Simulation summary

dried a-SiO2 with strained, exposed Si sites and 1.4 free OH/nm², butanethiol adsorbed, 1.45 nm² periodic slab model by transition-state theory on r2SCAN+rVV10 (remark: not checked against measurements; one patch of a glass that a learned potential made; the slab has a lower form) → Arrhenius activation energy of molecular desorption (250 °C) 1.08 eV, log10 of the prefactor of molecular desorption in s⁻¹ (250 °C) 18.2, log10 of the rate constant of molecular desorption in s⁻¹ (150 °C) 5.3, log10 of the rate constant of molecular desorption in s⁻¹ (250 °C) 7.8, log10 of the rate constant of molecular desorption in s⁻¹ (350 °C) 9.4, log10 of the rate constant of molecular desorption in s⁻¹ (450 °C) 10.6